{"compound": "a 3-atom Ir cluster on Cu(111)", "system": "lowest flat-lying form", "method": "r2SCAN+rVV10", "shortest Ir-Ir distance in the cluster [Å]": 2.37, "minimum distance to surface Cu atoms [Å]": 2.41, "net atomic charge summed over the cluster, Bader method [e]": -0.93, "cluster net spin magnetic moment from Hirshfeld analysis [Bohr magnetons]": 2.0, "energy to detach the cluster from the support with its shape held frozen (positive if bound) [eV]": 8.91}
{"compound": "RuAl(110)-supported Ir_2 cluster (bare support)", "system": "lowest-energy 3D or upright configuration", "method": "DFT (PBEsol)", "shortest Ir-Ir distance in the cluster [Å]": 2.21, "minimum distance to surface Ru atoms [Å]": 2.39, "net atomic charge summed over the cluster, Bader method [e]": -0.88, "cluster net spin magnetic moment from Hirshfeld analysis [Bohr magnetons]": 0.8, "energy to detach the cluster from the support with its shape held frozen (positive if bound) [eV]": 5.74}
{"compound": "Ir_6 cluster on α-cristobalite SiO2(101) functionalized with Cl at 4.9 per nm²", "system": "lowest-energy 3D or upright configuration", "method": "r2SCAN+rVV10", "shortest Ir-Ir distance in the cluster [Å]": 2.34, "minimum distance to surface Cl atoms [Å]": 2.41, "net atomic charge summed over the cluster, Bader method [e]": -0.07, "cluster net spin magnetic moment from Hirshfeld analysis [Bohr magnetons]": 5.6, "energy to detach the cluster from the support with its shape held frozen (positive if bound) [eV]": 1.33}
{"compound": "a 2-atom Ir cluster on TiN(111), with a full layer of O in the places of the next N, and H on one O in three", "system": "lowest flat-lying form", "method": "r2SCAN+rVV10", "remark": "an idealized termination", "shortest Ir-Ir distance in the cluster [Å]": 2.28, "minimum distance to surface O atoms [Å]": 1.95, "net atomic charge summed over the cluster, Bader method [e]": -0.10, "cluster net spin magnetic moment from Hirshfeld analysis [Bohr magnetons]": 2.8, "energy to detach the cluster from the support with its shape held frozen (positive if bound) [eV]": 2.08}
{"compound": "cluster of 4 Ir atoms on W(110)", "system": "lowest-energy 3D or upright configuration", "method": "r2SCAN+rVV10", "shortest Ir-Ir distance in the cluster [Å]": 2.50, "minimum distance to surface W atoms [Å]": 2.43, "net atomic charge summed over the cluster, Bader method [e]": -2.30, "cluster net spin magnetic moment from Hirshfeld analysis [Bohr magnetons]": 0.0, "energy to detach the cluster from the support with its shape held frozen (positive if bound) [eV]": 17.21}
{"compound": "Ir_2 on β-Si3N4(10-10) (4.5 NH2 nm⁻² and 4.5 NH nm⁻²)", "system": "most stable flat-lying geometry", "method": "r2SCAN+rVV10", "remark": "a lower flat form between the capping groups may have been missed", "shortest Ir-Ir distance in the cluster [Å]": 2.26, "minimum distance to surface N atoms [Å]": 2.07, "net atomic charge summed over the cluster, Bader method [e]": -0.28, "cluster net spin magnetic moment from Hirshfeld analysis [Bohr magnetons]": 1.9, "energy to detach the cluster from the support with its shape held frozen (positive if bound) [eV]": 2.90}
{"compound": "6-atom Ir cluster on the bare m-HfO2(-111) surface", "system": "lowest-energy 3D or upright configuration", "method": "r2SCAN+rVV10", "shortest Ir-Ir distance in the cluster [Å]": 2.41, "minimum distance to surface O atoms [Å]": 1.97, "net atomic charge summed over the cluster, Bader method [e]": -0.06, "cluster net spin magnetic moment from Hirshfeld analysis [Bohr magnetons]": 3.7, "energy to detach the cluster from the support with its shape held frozen (positive if bound) [eV]": 8.87}
{"compound": "a 2-atom Ir cluster on bare α-Al2O3(0001)", "system": "lowest heaped or upright form", "method": "r2SCAN+rVV10", "remark": "the heaped form may be barely stable, or a saddle", "shortest Ir-Ir distance in the cluster [Å]": 2.24, "minimum distance to surface O atoms [Å]": 2.12, "net atomic charge summed over the cluster, Bader method [e]": -0.22, "cluster net spin magnetic moment from Hirshfeld analysis [Bohr magnetons]": 2.0, "energy to detach the cluster from the support with its shape held frozen (positive if bound) [eV]": 2.67}
{"compound": "Ir3 cluster on freestanding monolayer MoS2 with one in 16 top S atoms missing", "system": "most stable flat-lying geometry", "method": "r2SCAN+rVV10", "shortest Ir-Ir distance in the cluster [Å]": 2.42, "minimum distance to surface S atoms [Å]": 2.32, "net atomic charge summed over the cluster, Bader method [e]": -0.05, "cluster net spin magnetic moment from Hirshfeld analysis [Bohr magnetons]": 0.9, "energy to detach the cluster from the support with its shape held frozen (positive if bound) [eV]": 8.26}
{"compound": "AlN(10-10)-supported Ir_2 cluster (bare support)", "system": "most stable flat-lying geometry", "method": "r2SCAN+rVV10", "shortest Ir-Ir distance in the cluster [Å]": 2.40, "minimum distance to surface N atoms [Å]": 2.01, "net atomic charge summed over the cluster, Bader method [e]": -0.74, "cluster net spin magnetic moment from Hirshfeld analysis [Bohr magnetons]": 0.1, "energy to detach the cluster from the support with its shape held frozen (positive if bound) [eV]": 6.02}